Simulation summary

gas-phase dissociative ionization e⁻ + Mg(NH2)(NHtBu) → Mg(NH2)⁺ + NHtBu + 2 e⁻ | ωB97M-V//ωB97X-D3(BJ) (remark: not checked against measurements) | 0 K thermochemical limit for the reaction: 10.39 eV
wurtzite zinc(II) oxide, Rh$_\text{Zn}$, ground-state structure at each charge state q | HSE06 hybrid DFT (remark: not checked against measurements) | Fermi level above E$_V$ at which the stable charge state changes between +1 and 0, for a hydrostatic volume change of -1.5%: 1.409 eV | Fermi level above E$_V$ at which the stable charge state changes between +1 and 0, for a hydrostatic volume change of +1.5%: 1.481 eV | (+1/0) charge transition level above the VBM at -2% biaxial strain in the (001) plane: 1.206 eV | (+1/0) charge transition level above the VBM at +2% biaxial strain in the (001) plane: 1.654 eV | Fermi level above E$_V$ at which the stable charge state changes between +1 and 0, for the lowest-energy defect orientation at -1% strain under uniaxial stress along [100]: 1.396 eV | Fermi level above E$_V$ at which the stable charge state changes between +1 and 0, for the lowest-energy defect orientation at +1% strain under uniaxial stress along [100]: 1.460 eV
cyclo[C(O)CHCHCHCHCH] adsorbed on Rh(100) | rev-vdW-DF2 | net Bader charge of the adsorbate: -0.54 e | adsorbate-induced work function change, one adsorbate per 1.16 nm²: -0.73 eV | highest-frequency harmonic mode of the adsorbate: 3095 cm^-1
H-containing amorphous SiOCN (11 at.% H, simulated as Si$_{40}$O$_{40}$N$_{18}$C$_{10}$H$_{14}$), reaction Si-O + HBr → Si-Br + H-O of one molecule with one Si-O bond, breaking one 1.63 Å bond, chosen for its low saddle-point energy, between an attacked Si with 4 O ligands and a leaving O linking 2 Si at an angle of 144° | r²SCAN+rVV10 (remark: this method missed its lab check on reaction energies; the glass is a bond-switching model) | reaction energy relative to the gas-phase molecule and the pristine glass (negative = exothermic): -0.18 eV
unsupported 4-cation-layer ZrO$_2$ (001) slab cleaved from the tetragonal P42/nmc phase, reference cell for hkl: 3.6 × 3.6 × 5.2 Å, adsorbate loading per face: 2 H$_2$O per 26 Å² | HSE06 on r²SCAN+rVV10 geometries (remark: not checked against measurements; it may have no barrier to the lower form; only metastable) | ΔE vs. bulk m-phase (P21/c) and free H$_2$O at 0 K: 164.8 meV per cation
indium gallium oxide (amorphous, 2 In per 1 Ga), In atom (bonded to 6 O; to 5 O without the defect; 2.47 Å from the defect) at interstitial H (charge +1; as a hydroxyl; nearest metals In at 2.5 Å, In at 2.6 Å, In at 2.7 Å, In at 2.7 Å and Ga at 3.2 Å) | LAK on r²SCAN geometries (remark: such values missed their lab check, which had only other elements; a learned potential made the glass) | C_Q(¹¹⁵In): 253 MHz
wurtzite gallium(III) nitride, Be$_\text{Ga}$–Mn$_\text{Ga}$, charge +1, Cs symmetry, local vibrational mode: the highest of 3 found about its light atoms, in a phonon gap | HSE06 at r²SCAN's lattice (remark: its lab check passed, but had no case like this) | vibrational frequency in the harmonic approximation: 470 cm^-1
amorphous phase of InGaZnO$_4$ (3 K/ps quench), O atom (bonded to 2 In and 2 Zn; to 3 In and 1 Zn without the defect; 2.64 Å from the defect) at interstitial H (charge +1; as a hydroxyl; nearest metals Ga at 2.4 Å, Zn at 2.5 Å, In at 2.9 Å, Zn at 3.0 Å and Ga at 3.3 Å) | LAK on r²SCAN geometries (remark: such values missed their lab check; a learned potential made the glass) | ¹⁷O quadrupole coupling constant (C_Q): 2.98 MHz